DFT results

Formula	Symmetry	Functional	Remark	Top optical phonon [cm-1]
ZnCuMg4	No. 97	DFT (PBEsol)	without LO-TO splitting	262
AgPdZr	No. 194	PET-OMAD-S (machine-learned potential)	without LO-TO splitting	187
CuLaCaTe3	No. 11	DFT (PBEsol)	without LO-TO splitting	169
Ti3Zn2Ga	P4/mmm	DFT (PBEsol)	without LO-TO splitting	264
Y2MgBaO5	No. 71	DFT (PBEsol)	without LO-TO splitting	845
Hg2Cd3S4Te	No. 44	PET-OMat-S (machine-learned potential)	without LO-TO splitting	254
SnGe4S2Se3	No. 160	MACE-MPA-0 (machine-learned potential)	without LO-TO splitting	239
Ni6PdPt2	No. 136	DFT (PBEsol)	without LO-TO splitting	260
Sn2In3Mg	No. 65	DFT (PBEsol)	without LO-TO splitting	162
Ni5Pt6Mo	No. 71	DFT (PBEsol)	without LO-TO splitting	248
AgCu3	Imma	PET-OMat-S (machine-learned potential)	without LO-TO splitting	221
Ni3Pd	No. 123	MEAM (force field)	without LO-TO splitting	290